First-principles data

Si₃C [P3̄m1] was studied in r2SCAN meta-GGA, where its electronic density of states near the Fermi level (within about 0.4 eV) equals 0.158 states/eV per atom.
Within DFT (PBEsol), neutral V_Ge in Sn₄GeSi₃ [P1] (32-atom cell, from the pure elements) is found to have a defect formation energy of 0.9 eV.
Ti substituting for Hf in MgHf2Ni9 [P4/mmm] (1 in 8) was studied in MACE-MPA-0 (machine-learned potential), where its energy of substitution equals 0.3 eV.
Ag_Zn in SrZn₂ [P6/mmm] (1 in 24) was studied in PET-OMat-S (machine-learned potential), where its energy of substitution equals -0.1 eV.
Neutral V_Pt (4-fold site) in Ca₂Pt₃CuAl₄ [P4̄m2] (30-atom cell, from the pure elements) was studied in DFT (PBEsol) (remark: doubtful: it relaxed to a cell whose proportions differ from the given one's by over 8%), where its defect formation energy equals 2.3 eV.
Within DFT (PBEsol), the (1 0 1) face of Rb₄SSe [P4/mmm] (13.5 Å film) is found to have a surface energy γ of 0.2 J/m².
Within DFT (PBEsol), the (112̄0) face of Sc₂Ag₂C [R3̄m] (9.7 Å film) is found to have a calculated bandgap of 0.0 eV.
Within OFR2, Ti₂CoCu₃Al₂ [Pm] is found to have an electronic density of states near the Fermi level (within about 0.4 eV) of 0.683 states/eV per atom.
Within r2SCAN+SOC, CaAuZn₃ [I4mm] (remark: doubtful: it includes the strain energy of another functional's geometry) is found to have a formation enthalpy of -0.4 eV per atom.
Within DFT (PBEsol), the (1 0 0) face of Ta₂PtPd₄ [C2/m] (4.4 Å film) (remark: doubtful) is found to have an electronic density of states near the Fermi level (within about 0.2 eV) of 0.605 states/eV per atom.
Within DFT (PBEsol), neutral Ni_Si (9-fold site) in Hf₂ZrNi₄Si₄ [C2/m] (33-atom cell, from the pure elements) is found to have a defect formation energy of 1.8 eV.
Within HSE06 hybrid DFT, a neutral F vacancy (site 2 of 3) in PtInF6 [P-1] (32-atom cell, from the pure elements) (remark: doubtful: it includes the strain energy of another functional's geometry) is found to have a defect formation energy of 1.3 eV.